LaNi2Ir3 in P6/mmm, (10-11) surface, no spin by r²SCAN -> surface energy 2.23 J m⁻²
HfW$_7$ in C2/m by r²SCAN -> D$_{calc}$ 18.59 g/cm³, E$_{hull}$ (compound itself excluded from the hull) 71 meV per atom, atomisation energy per atom 7.76 eV atom⁻¹, DOS at the Fermi level 0.36 per eV per atom
Ge$_2$O$_6$Si in C2/m, (100) facet, against: GaAs by HSE06, as a correction to r²SCAN+rVV10 -> ionization energy (HSE06) 9.73 eV, electron affinity χ calculated with HSE06 4.36 eV
LaYO3 in R3c by HSEsol -> formation energy per atom -3.67 eV atom⁻¹
CuRbS$_3$Si in C2/m by r²SCAN+rVV10 -> computed minimum direct band gap 2.20 eV
ordered CdTe$_{0.5}$S$_{0.5}$ in P-4m2, (112) facet by r²SCAN+rVV10 -> valence band maximum below the vacuum level 5.76 eV
BaPdSi in P-6m2 by r²SCAN+rVV10 -> formation energy per atom -0.63 eV atom⁻¹
Lu$_2$Si$_4$Ta$_2$Ti in P4$_1$2$_1$2 by r²SCAN -> D$_{calc}$ 9.40 g/cm³, E$_{hull}$ (compound itself excluded from the hull) 2 meV per atom, atomisation energy per atom 6.16 eV atom⁻¹, DOS at the Fermi level 0.45 per eV per atom
Al$_3$B$_{20}$Hf$_7$ in P6/mmm by r²SCAN -> magnetization M 0.00 μ_B/atom
Ac$_4$PoTe$_5$ in P2$_1$/c by r²SCAN+rVV10 -> B$_0$ 47 GPa
(C16H17ONTe)(C16H17O2N) in P1 by r²SCAN+D4 -> cell volume per atom 9.5 Å³ per atom
CsSc2SnTe2 in P-3m1, (0001) surface by r²SCAN -> surface energy 0.37 J m⁻²